{"formula": "underdense amorphous InGaZnO4 of density 5.53 g/cm³", "case": "Ga atom (neighbours O at 1.84, 1.89, 2.03 and 2.09 Å; H at 1.62 Å; nearest metal Zn at 2.80 Å; 1.62 Å from the defect) at interstitial H (charge -1; as H on metal; nearest metals Ga at 1.6 Å, Zn at 2.0 Å, Ga at 2.6 Å, Zn at 3.1 Å and In at 3.2 Å)", "xc": "HSE06 on r2SCAN geometries", "remark": "such values missed their lab check; a learned potential made the glass; usually not the lowest form at this charge", "quadrupole interaction constant C_Q of the ⁷¹Ga nucleus [MHz]": 22.8, "asymmetry parameter of the nuclear quadrupole interaction": 0.86}
{"formula": "amorphous Ga2O3", "case": "Ga atom (bonded to 4 O; to 5 O without the defect; 3.86 Å from the defect) at an O vacancy (charge 0; the missing O was bonded to 3 Ga; nearest metals Ga at 1.2 Å, Ga at 1.9 Å, Ga at 2.5 Å, Ga at 3.3 Å and Ga at 3.4 Å)", "xc": "r2SCAN meta-GGA", "remark": "such values missed their lab check; a learned potential made the glass; includes a lasting rearrangement of the glass", "quadrupole interaction constant C_Q of the ⁷¹Ga nucleus [MHz]": -26.6, "asymmetry parameter of the nuclear quadrupole interaction": 0.22}
{"formula": "non-crystalline In–Ga–Zn oxide with [In]:[Ga]:[Zn] = 1:3:2", "case": "Ga atom (neighbours O at 1.78, 1.82, 1.86 and 1.88 Å; nearest metal Ga at 3.07 Å; 2.3 Å from the defect) at interstitial H (charge +1; as a hydroxyl; nearest metals Ga at 2.3 Å, Zn at 2.4 Å, Zn at 2.7 Å, Zn at 2.7 Å and Ga at 3.2 Å)", "xc": "HSE06 on r2SCAN geometries", "remark": "such values missed their lab check; a learned potential made the glass", "quadrupole interaction constant C_Q of the ⁷¹Ga nucleus [MHz]": -15.9, "asymmetry parameter of the nuclear quadrupole interaction": 0.76}
{"formula": "amorphous In-Ga-Zn oxide (In:Ga:Zn = 2:2:1)", "case": "Ga atom (bonded to 4 O; 2.84 Å from the defect) at interstitial H (charge +1; as a hydroxyl; nearest metals Ga at 2.4 Å, Zn at 2.6 Å, In at 2.7 Å, Ga at 2.8 Å and In at 2.9 Å)", "xc": "HSE06 on r2SCAN geometries", "remark": "such values missed their lab check; a learned potential made the glass", "quadrupole interaction constant C_Q of the ⁷¹Ga nucleus [MHz]": 23.8}
{"formula": "amorphous In-Ga-O with In:Ga = 1:5", "case": "Ga atom (bonded to 5 O; 3.41 Å from the defect) at an O vacancy holding one H (charge -1; as H on metal; the missing O was bonded to 3 Ga; nearest metals Ga at 1.6 Å, In at 1.8 Å, Ga at 2.1 Å, Ga at 3.1 Å and Ga at 3.4 Å)", "xc": "LAK on r2SCAN geometries", "remark": "such values missed their lab check; a learned potential made the glass; metals trap two of the electrons, and in HSE06 such forms are almost never as stable as charge +1", "quadrupole interaction constant C_Q of the ⁷¹Ga nucleus [MHz]": 12.5}
{"formula": "amorphous In-Ga-Zn oxide (In:Ga:Zn = 1:1:2)", "case": "Ga atom (bonded to 4 O at 1.82 to 1.88 Å), defect-free, quenched sample 5", "xc": "r2SCAN with semicore states", "remark": "such values missed their lab check; a learned potential made the glass", "quadrupole interaction constant C_Q of the ⁷¹Ga nucleus [MHz]": -12.5}
{"formula": "amorphous Ga-Zn oxide (Ga:Zn = 1:1)", "case": "Ga atom (bonded to 4 O; 2.12 Å from the defect) at an O vacancy holding two H (charge +2; as one H on metal and a hydroxyl; the missing O was bonded to 2 Ga and 1 Zn; nearest metals Ga at 1.7 Å, Ga at 2.1 Å, Zn at 2.2 Å, Zn at 3.3 Å and Zn at 3.5 Å)", "xc": "LAK on r2SCAN geometries", "remark": "such values missed their lab check; a learned potential made the glass", "quadrupole interaction constant C_Q of the ⁷¹Ga nucleus [MHz]": 24.1}
{"formula": "non-crystalline In–Ga–Zn oxide with [In]:[Ga]:[Zn] = 2:1:2", "case": "Ga atom (bonded to 4 O; 3.39 Å from the defect) at an O vacancy (charge +2; the missing O was bonded to 1 In, 1 Ga and 1 Zn; nearest metals Zn at 2.3 Å, Ga at 2.7 Å, In at 3.0 Å, In at 3.1 Å and Ga at 3.4 Å)", "xc": "r2SCAN meta-GGA", "remark": "such values missed their lab check; a learned potential made the glass", "quadrupole interaction constant C_Q of the ⁷¹Ga nucleus [MHz]": 18.4, "asymmetry parameter of the nuclear quadrupole interaction": 0.34}